Simulation summary

CoNi2Sc4 (space group R-3m) / r²SCAN / C11 145 GPa / C12 58.7 GPa / C13 66.9 GPa / C33 122 GPa / C44 59.9 GPa / C14 20.7 GPa
Hf2Pd2Zn3 (space group C2/m) / r²SCAN / C46 -0.7 GPa
Co3RuS8 (space group R-3) / r²SCAN / C11 233 GPa / C12 74.7 GPa / C13 77.3 GPa / C33 223 GPa / C44 88.6 GPa / C14 4.1 GPa
AsPrTe (space group Pnma) / r2SCAN+rVV10 / C44 41.0 GPa / C55 36.3 GPa / C66 66.4 GPa
CaIn2HfO6 (space group R3) / r²SCAN / C15 6.7 GPa
B2 MnZn (space group Pm-3m) / r²SCAN / C11 99.1 GPa / C12 91.4 GPa / C44 107 GPa
Ba2P2Si (space group P21/c) / r2SCAN+rVV10 / C46 -5.5 GPa
BaCaIn2Pd4 (space group P-6m2) / r²SCAN / C11 117 GPa / C12 58.7 GPa / C13 24.7 GPa / C33 63.4 GPa / C44 17.2 GPa